1. Ba3Sn9Bi2 [Immm]: r2SCAN meta-GGA bismuth electric field gradient (Vzz) -46.6 ×10²¹ V/m², η of the EFG at Bi 0.15, magnitude of e²qQ/h at the Bi site 476 MHz, highest-frequency Bi NQR line 79.1 MHz
2. Na2(O2)Cl [C2/m]: r2SCAN meta-GGA effective mass mn* for electrons 8° away from the a axis 3.2 mₑ, b-axis electron effective mass 7.0 mₑ, electron effective mass me* at 8° from the (001) normal 37 mₑ
3. CsV2OS2 [P4/mmm]: r2SCAN meta-GGA relative change in magnetic moment per unit volumetric strain, (dM/M)/(dV/V) 0.28, K 50.3 GPa
4. Ti3Co4Al [P4/mmm]: r2SCAN meta-GGA relative change in magnetic moment per unit volumetric strain, (dM/M)/(dV/V) 1.99, K 168 GPa